Relaxed structures from a DFT study of the reaction GeH4 → GeH3* + H* (dissociative adsorption) on bare Co(0001)

They can include metastable forms and reference structures, such as a clean host or a free molecule. Learned potentials proposed many of the starting structures, and made any amorphous part.

A slab (Co64GeH4, net moment 114.3 μB), relaxed in r2SCAN+rVV10 with the first 32 atoms held:
69
Lattice="9.8533 0 0 -4.9267 8.5332 0 0 0 25" pbc="T T F"
Co 0 1.422 6
Co 2.463 1.422 6
Co 4.927 1.422 6
Co 7.39 1.422 6
Co -1.232 3.555 6
Co 1.232 3.555 6
Co 3.695 3.555 6
Co 6.158 3.555 6
Co -2.463 5.689 6
Co 0 5.689 6
Co 2.463 5.689 6
Co 4.927 5.689 6
Co -3.695 7.822 6
Co -1.232 7.822 6
Co 1.232 7.822 6
Co 3.695 7.822 6
Co 1.232 0.711 8.001
Co 3.695 0.711 8.001
Co 6.158 0.711 8.001
Co 8.622 0.711 8.001
Co 0 2.844 8.001
Co 2.463 2.844 8.001
Co 4.927 2.844 8.001
Co 7.39 2.844 8.001
Co -1.232 4.978 8.001
Co 1.232 4.978 8.001
Co 3.695 4.978 8.001
Co 6.158 4.978 8.001
Co -2.463 7.111 8.001
Co 0 7.111 8.001
Co 2.463 7.111 8.001
Co 4.927 7.111 8.001
Co 2.463 5.689 10.047
Co 0.006 1.42 10.062
Co 2.47 1.41 10.102
Co 4.924 1.42 10.055
Co 7.391 1.425 10.055
Co -1.235 3.558 10.058
Co 1.235 3.555 10.058
Co 3.689 3.551 10.07
Co 6.153 3.557 10.062
Co -2.466 5.696 10.058
Co -0.001 5.689 10.06
Co 4.928 5.691 10.06
Co -3.688 7.831 10.101
Co -1.246 7.825 10.094
Co 1.229 7.824 10.062
Co 3.699 7.819 10.052
Co 6.178 0.712 12.007
Co 8.619 0.707 11.969
Co 7.4 2.841 11.973
Co -0.017 2.86 11.993
Co 2.451 2.866 12.028
Co 4.925 2.857 12.003
Co -1.226 4.968 12.001
Co 1.233 4.992 11.967
Co 3.7 4.976 11.963
Co 6.145 4.966 12.005
Co 0.014 7.099 11.996
Co 2.466 7.111 11.965
Co 4.916 7.122 12
Co 1.215 0.733 12.1
Co 3.758 0.715 12.095
Co -2.469 7.073 12.104
H 1.105 2.118 13.034
H -2.461 5.682 13.05
H 4.936 1.435 13.061
Ge -2.438 8.506 13.869
H 2.52 0.092 15.397

A slab (Co64GeH4, net moment 113.9 μB), relaxed in r2SCAN+rVV10 with the first 32 atoms held:
69
Lattice="9.8533 0 0 -4.9267 8.5332 0 0 0 25" pbc="T T F"
Co 0 1.422 6
Co 2.463 1.422 6
Co 4.927 1.422 6
Co 7.39 1.422 6
Co -1.232 3.556 6
Co 1.232 3.556 6
Co 3.695 3.556 6
Co 6.158 3.556 6
Co -2.463 5.689 6
Co 0 5.689 6
Co 2.463 5.689 6
Co 4.927 5.689 6
Co -3.695 7.822 6
Co -1.232 7.822 6
Co 1.232 7.822 6
Co 3.695 7.822 6
Co 1.232 0.711 8.001
Co 3.695 0.711 8.001
Co 6.158 0.711 8.001
Co 8.622 0.711 8.001
Co 0 2.844 8.001
Co 2.463 2.844 8.001
Co 4.927 2.844 8.001
Co 7.39 2.844 8.001
Co -1.232 4.978 8.001
Co 1.232 4.978 8.001
Co 3.695 4.978 8.001
Co 6.158 4.978 8.001
Co -2.463 7.111 8.001
Co 0 7.111 8.001
Co 2.463 7.111 8.001
Co 4.927 7.111 8.001
Co -0.002 1.422 10.062
Co 2.465 1.412 10.058
Co 4.93 1.411 10.069
Co 7.382 1.419 10.077
Co -1.234 3.556 10.062
Co 1.23 3.556 10.051
Co 3.696 3.552 10.052
Co 6.156 3.557 10.061
Co -2.46 5.687 10.052
Co -0.009 5.698 10.059
Co 2.46 5.693 10.053
Co 4.928 5.69 10.057
Co -3.696 7.828 10.054
Co -1.235 7.821 10.128
Co 1.222 7.832 10.072
Co 3.694 7.821 10.062
Co 1.245 0.719 11.988
Co 8.633 0.712 11.976
Co 0.002 2.845 11.979
Co 2.458 2.853 11.972
Co 4.933 2.861 11.995
Co 7.396 2.854 11.977
Co -1.217 4.983 11.988
Co 1.236 4.969 11.972
Co 3.683 4.97 11.962
Co 6.144 4.956 11.993
Co 2.48 7.107 11.995
Co 4.902 7.108 11.993
Co 6.177 0.722 12.076
Co 3.685 0.771 12.082
Co -2.528 7.071 12.057
Co 0.045 7.073 12.087
H 6.153 6.395 13.008
H 4.846 1.519 13.071
H 1.279 7.708 13.072
Ge -1.353 7.768 13.826
H -1.229 7.847 15.35
